First-principles data

* bare monoclinic HfO2(-111), one impact of a neutral 50 eV Ar atom, incident at 55° from the normal, on a line that passes 1.49 Å from O 0.6 Å below the top and 0.70 Å from Hf 0.9 Å below the top, slab at 0 K: r2SCAN molecular dynamics (remark: not checked against measurements; one trajectory, not a mean) Ar kinetic energy after reflection 16.94 eV, Ar energy retention on reflection 33.9 %, polar exit angle θ_f of scattered Ar, measured from the normal 34 degrees, angle through which the reflected Ar projectile is deflected from its original direction 122 degrees
* WS₂ (monolayer), one impact of a neutral 15 eV Ar atom, incident along the normal, aimed at a point 0.1 Å from the middle of the widest gap between the top atoms, trajectory axis 1.73 Å from a surface-top S and 1.87 Å from another surface-top S, slab temperature 0 K: r2SCAN molecular dynamics (remark: not checked against measurements; one trajectory, not a mean) Ar kinetic energy after reflection 8.21 eV, Ar energy retention on reflection 54.7 %, polar exit angle θ_f of scattered Ar, measured from the normal 1 degrees, angle through which the reflected Ar projectile is deflected from its original direction 179 degrees